CH3NC(CH2)N(ads) on NiAl(100) with Al termination by rev-vdW-DF2 => closest C(ads)–Al(surf) contact 2.11 Å, closest N(ads)–Al(surf) contact 1.92 Å, C–C bond length in the adsorbate 1.46 Å, longest carbon-nitrogen bond length in the adsorbate 1.47 Å